DFT results

DFT-r2SCAN run on crystalline Ni₃Ta gate electrode on a-ZrO₂, with 7 interfacial O atoms per nm² (remark: a learned potential made the glass) finished: separated-electrode WF = 5.290 eV, unrelaxed work of separation = 3.653 J m-2
r²SCAN with HSE06 band edges run on ScPd₂Ga deposited on ZnO(0001) (remark: this method failed its lab check) finished: Schottky barrier to the conduction band = -0.97 eV, Schottky barrier to the valence band = 3.47 eV
r²SCAN+rVV10 run on orthorhombic PtGe(001)/pyroxene-type BiGaO₃(001) (remark: this method failed a lab check: work of separation) finished: interface separation energy = 0.82 J m-2
r²SCAN+rVV10 run on tetragonal MoSi₂(001)/hexagonal CuI(11-20) (remark: this method failed a lab check: work of separation) finished: interface separation energy = 0.94 J m-2
r²SCAN+rVV10 with HSE06 band edges run on cubic PbS(100)/monoclinic BiS₂(10-1) heterointerface finished: valence band offset (PbS relative to BiS₂) = 0.99 eV
r²SCAN+rVV10 run on orthorhombic InGaN₂(110) [wurtzite (10-10)]/orthorhombic BaPdS₂(010) finished: interface separation energy = 1.55 J m-2, minimum atom–atom distance between film and substrate = 2.61 Å, dipole-induced potential shift at the interface = 1.83 eV
r²SCAN+rVV10 run on orthorhombic Ta₃N₅(110)/perovskite GdScO₃(110) finished: interface separation energy = 2.16 J m-2, minimum atom–atom distance between film and substrate = 1.90 Å, dipole-induced potential shift at the interface = 2.53 eV
HSE06 + SOC run on In₀.₁₂₅Al₀.₆₂₅Ga₀.₂₅N/In₀.₁₂₅Al₀.₄₃₇₅Ga₀.₄₃₇₅N heterojunction, pseudomorphic on GaN(0001) finished: conduction band offset (In₀.₁₂₅Al₀.₄₃₇₅Ga₀.₄₃₇₅N relative to In₀.₁₂₅Al₀.₆₂₅Ga₀.₂₅N) = -0.250 eV, computed band gap E_g of In₀.₁₂₅Al₀.₆₂₅Ga₀.₂₅N = 3.817 eV, computed band gap E_g of In₀.₁₂₅Al₀.₄₃₇₅Ga₀.₄₃₇₅N = 3.548 eV
r²SCAN+rVV10 run on 1L-PdS₂ supported on As(0001) finished: unrelaxed work of separation W_sep = 0.287 J m-2, interfacial separation d_int = 3.052 Å, work function Φ of the contact = 4.549 eV, vacuum-level shift ΔE_vac upon sheet adsorption = -0.012 eV
r²SCAN+rVV10 run on Pm-3m ZrIr3(100) on Fm-3m LiF(100) finished: minimum atom–atom distance between film and substrate = 2.41 Å, dipole-induced potential shift at the interface = 2.25 eV
r²SCAN+rVV10 run on orthorhombic AuSn₄(001)/γ′-Cu₃Al(100) finished: interface separation energy = 1.86 J m-2, minimum atom–atom distance between film and substrate = 2.59 Å, contact potential difference Φ(AuSn₄) − Φ(Cu₃Al) = -0.59 eV
r²SCAN+rVV10 run on Pmn21 Cu2ZnSiS4(010) on Fm-3m PbS(111) finished: interface separation energy = 0.24 J m-2, minimum atom–atom distance between film and substrate = 3.20 Å, dipole-induced potential shift at the interface = 0.11 eV
r²SCAN with HSE06 band edges run on Nb₃Te deposited on AlN(000-1) (remark: this method failed its lab check) finished: Schottky barrier to the conduction band = 2.31 eV, Schottky barrier to the valence band = 3.30 eV
r²SCAN+rVV10 run on epitaxial SrHfO₃/Ge(100), with 0 added O atoms (remark: an idealized interface; not checked against measurements) finished: inverse interfacial capacitance density including ionic relaxation = 8.6 m²/F, added EOT (electronic + ionic response) = 3.0 Å
r²SCAN+rVV10 with HSE06 band edges run on hexagonal BeO(10-10)/4H-CdBr₂(0001) [4H polytype] heterointerface finished: valence band offset (BeO relative to CdBr₂) = -0.47 eV, conduction band offset (BeO relative to CdBr₂) = 5.24 eV
r²SCAN+rVV10 run on hexagonal Zr(0001)/rhombohedral SrSn₂As₂(0001) finished: interface separation energy = 1.54 J m-2, minimum atom–atom distance between film and substrate = 2.73 Å, contact potential difference Φ(Zr) − Φ(SrSn₂As₂) = 0.61 eV
r²SCAN+rVV10 run on Fm-3m HfO2(111), distorted by relaxation, on P63/mmc Ru(0001) (remark: this method missed its lab check) finished: bulk static dielectric constant of the film material along the film normal = 31.9, bulk high-frequency dielectric constant of the film material along the film normal = 4.93
DFT-r2SCAN run on a-B₀.₆Hf₀.₄O₁.₀₃N₀.₄₄/4H-SiC interface (remark: a learned potential made the glass) finished: gate dielectric density = 5.275 g/cm^3, gate dielectric optical permittivity ε_opt = 3.510
r²SCAN with HSE06 band edges run on CrP₂ deposited on AlGaSb₂(110) (remark: this method failed its lab check) finished: Schottky barrier to the conduction band = 0.41 eV, Schottky barrier to the valence band = 0.43 eV
r²SCAN+rVV10 run on B₂₇-TiB(101)/delafossite PtCoO₂(0001) finished: interface separation energy = 6.89 J m-2, minimum atom–atom distance between film and substrate = 2.23 Å, contact potential difference Φ(TiB) − Φ(PtCoO₂) = -1.36 eV
r²SCAN+rVV10 run on δ-Ni₂Si(100)/tetragonal CuInS₂(101) (remark: this method failed a lab check: work of separation) finished: interface separation energy = 1.77 J m-2
r²SCAN with HSE06 band edges run on Sr deposited on In₂AsP(001) (remark: this method failed a lab check: a barrier's change between two contacts on one III–V crystal; this method failed a lab check: a barrier's change between two nitrides or other such compounds on Si or Ge) finished: Schottky barrier to the conduction band = -0.58 eV, Schottky barrier to the valence band = 1.34 eV
r²SCAN+rVV10 with HSE06 band edges run on SiH on Cu2WS4 finished: conduction band offset (SiH relative to Cu₂WS₄) = 1.245 eV
HSE06 + SOC run on Al₀.₈₁₂₅Ga₀.₁₈₇₅As₀.₇₅P₀.₂₅/Ga₀.₁₈₇₅Al₀.₈₁₂₅As heterojunction, pseudomorphic on AlP(001) finished: conduction band offset (Ga0.1875Al0.8125As relative to Al0.8125Ga0.1875As0.75P0.25) = 0.058 eV, valence band offset (Al0.8125Ga0.1875As0.75P0.25 relative to Ga0.1875Al0.8125As) = -0.139 eV, computed band gap E_g of Al₀.₈₁₂₅Ga₀.₁₈₇₅As₀.₇₅P₀.₂₅ = 1.744 eV, computed band gap E_g of Ga0.1875Al0.8125As = 1.663 eV
DFT-HSE06 run on TiN(001)/InP(001) heterojunction with Ga replacing In at the interface, 1.43·10¹⁴ at./cm² (remark: the Fermi level reaches a band edge; an idealized interface; the same calculation in r2SCAN failed its lab check on Si and Ge) finished: Schottky barrier height for electrons, φ_Bn = 0.03 eV, Schottky barrier height to p-type material, φ_Bp = 1.32 eV
DFT-r2SCAN run on Ir alloyed with Al (T = 550 K) finished: grain boundary segregation free energy = -0.250 eV, E_seg,min = -0.530 eV, volume increase per atom of solute in solid solution = -0.657 Å^3
r²SCAN+rVV10 run on TaN(10-10) [P-6m2]/bcc Cr(100) finished: interface separation energy = 4.35 J m-2, minimum atom–atom distance between film and substrate = 1.93 Å, contact potential difference Φ(TaN) − Φ(Cr) = 1.59 eV
r²SCAN+rVV10 run on P4/mbm YB4(100) on P42/mbc PdSe(100) finished: minimum atom–atom distance between film and substrate = 2.00 Å, dipole-induced potential shift at the interface = -1.32 eV
r²SCAN+rVV10 with HSE06 band edges run on tetragonal AlInAs₂(112) [zincblende (110)]/cubic InSb(110) heterointerface finished: valence band offset (AlInAs₂ relative to InSb) = -0.40 eV, conduction band offset (AlInAs₂ relative to InSb) = 0.91 eV
r²SCAN+rVV10 run on Cr(110) on a Hf-terminated aluminium diboride-structured HfB₂(0001) substrate finished: work of interfacial separation per unit area = 4.86 J m-2, work of adhesion W_ad (at most 2γ_metal) = 4.86 J m-2, wetting angle θ = 57 °, equilibrium interface separation d_eq = 2.50 Å
r²SCAN+rVV10 with HSE06 band edges run on tetragonal InGaAs₂(001) [zincblende (100)]/tetragonal CdGeAs₂(100) heterointerface, fit 4 (remark: not checked against measurements) finished: valence band offset (InGaAs₂ relative to CdGeAs₂) = -0.02 eV, conduction band offset (InGaAs₂ relative to CdGeAs₂) = 0.08 eV
r²SCAN+rVV10 run on Au(111) on a B-terminated aluminium diboride-structured NbB₂(0001) substrate finished: work of interfacial separation per unit area = 2.42 J m-2, work of adhesion W_ad (at most 2γ_metal) = 2.42 J m-2, equilibrium interface separation d_eq = 2.13 Å